Computed values

Within r2SCAN+rVV10, the (110) surface of Ga2GeTe (I-42d) is found to have an E_surf of 0.72 J m-2. The (0001) surface of Sr2IrSi (R3m) was studied in r2SCAN, where its E_surf equals 0.34 J m-2. Within PBEsol, the (021) facet of monoclinic Zn16SbSe15 (Cm, #8) is found to have an E_surf of 0.38 J m-2. The (20-1) facet of monoclinic Hf3CoGe3 (C2/m, #12) (no spin) was studied in r2SCAN, where its E_surf equals 1.66 J m-2. The (021) surface of ScGeTe4 (Cmc21) was studied in r2SCAN+rVV10, where its E_surf equals 0.24 J m-2. Within r2SCAN+U, the (110) facet of Mn3Ga2Si3O12 garnet is found to have an E_surf of 2.07 J m-2. Within r2SCAN, the (112) facet of monoclinic Sn3SiO5 (Cc, #9) is found to have an E_surf of 0.39 J m-2. The (10-12) facet of hexagonal NaGeP (P63mc, #186) was studied in r2SCAN+rVV10 (remark: may be polar), where its E_surf equals 0.86 J m-2. Within r2SCAN, the (111) facet of orthorhombic Zr2Co3Ge4 (Cmce, #64) (no spin) is found to have an E_surf of 1.63 J m-2. Within r2SCAN, the (131) facet of monoclinic ScZr5N6 (C2/m, #12) is found to have an E_surf of 1.59 J m-2. Within r2SCAN+rVV10, the (001) facet of tetragonal Ag3SbSe4 (I-42m, #121) is found to have an E_surf of 0.31 J m-2. The (011) facet of orthorhombic Li2Ba4Cd3P6 (Cmcm, #63) was studied in r2SCAN, where its E_surf equals 0.66 J m-2.